{"formula": "orthorhombic ordered Hf0.5Ti0.5GeSi", "sg": "F222", "case": "(110) face, 8.7 Å thick film", "xc": "DFT (PBEsol)", "average DOS within approximately ±0.2 eV of the Fermi level [states/eV per atom]": 0.527}